DFT results

YSeO3F (space group No. 11), +0.75% uniaxial strain along [100]
functional: r2SCAN
longest center-to-vertex distance in the Y coordination polyhedron: 2.398 Å
average strain perpendicular to the loading direction: -0.164 %